* CoNi2Ge2 (Pnma): r²SCAN magnetic moment per atom 0.04 μB per atom
* hafnium palladium germanide HfPdGe (P6$_{3}$mc, #186): r²SCAN magnetic moment per atom 0.00 μB per atom
* niobium molybdenum oxide Nb$_{2}$MoO$_{7}$ (I4mm, #107): r2SCAN+rVV10 magnetic moment per atom 0.00 μB per atom
* cobalt manganese nitride CoMnN$_{2}$ (P$\bar{4}$m2, #115): PBEsol magnetic moment per atom 0.00 μB per atom
* nickel cobalt fluoride NiCo$_{3}$F$_{12}$ (C2/c, #15): r2SCAN+U magnetic moment per atom 0.00 μB per atom
* LaMg$_{2}$AsS$_{5}$ (P$\bar{1}$, #2): r2SCAN+rVV10 magnetic moment per atom 0.00 μB per atom
* RuAu3P3 (P-31m): r2SCAN+rVV10 magnetic moment per atom 0.00 μB per atom
* Ni$_{2}$Pt$_{3}$ intermetallic (P4$_{1}$32, #213): r²SCAN magnetic moment per atom 0.57 μB per atom
* NiAs$_{2}$S$_{4}$ (P$\bar{1}$, #2): r2SCAN+rVV10 magnetic moment per atom 0.00 μB per atom
* cobalt gallium germanide Co$_{3}$GaGe$_{3}$ (C2, #5): r²SCAN magnetic moment per atom 0.00 μB per atom
* Ag$_{2}$SbXeF$_{11}$ (C2/c, #15): r2SCAN+rVV10 magnetic moment per atom 0.00 μB per atom
* magnesium cobalt antimonide MgCoSb$_{2}$ (R$\bar{3}$m, #166): r2SCAN+rVV10 magnetic moment per atom 0.00 μB per atom
* strontium copper iridium oxide Sr$_{2}$Cu$_{2}$IrO$_{5}$ (P$\bar{1}$, #2): r²SCAN magnetic moment per atom 0.00 μB per atom
* Mg3Co2Ru (P-3m1): r²SCAN magnetic moment per atom 0.00 μB per atom
* Nb2InSn (P2/m): r²SCAN magnetic moment per atom 0.00 μB per atom
* CoSn2O6 (P21212): r2SCAN+U+rVV10 magnetic moment per atom 0.00 μB per atom
* titanium zinc nitride Ti$_{4}$ZnN$_{2}$ (Cmcm, #63): r²SCAN magnetic moment per atom 0.00 μB per atom
* K13Cu15Te14 (P3): HSE06+D3 magnetic moment per atom 0.00 μB per atom
* magnesium molybdenum oxide MgMo$_{2}$O$_{4}$ (Fd$\bar{3}$m, #227): r2SCAN+U magnetic moment per atom 0.00 μB per atom
* Cu$_{2}$SiO$_{4}$ (Fddd, #70): r2SCAN+U magnetic moment per atom 0.00 μB per atom
* Sn$_{3}$O$_{5}$Te (Pmn2$_{1}$, #31): r2SCAN+rVV10 magnetic moment per atom 0.00 μB per atom
* cobalt niobium nitride CoNbN$_{2}$ (P6$_{3}$mc, #186): r²SCAN magnetic moment per atom 0.00 μB per atom
* Cu2Mg2O3 (C2/m): r²SCAN magnetic moment per atom 0.00 μB per atom
* BaReO3 (C2/m): HSE06 magnetic moment per atom 0.00 μB per atom